{"formula": "Sr₂BeSi₂O₇", "sg": "P4₂/mnm, No. 136", "xc": "r²SCAN", "shear modulus [GPa]": 53, "tensile modulus [GPa]": 137}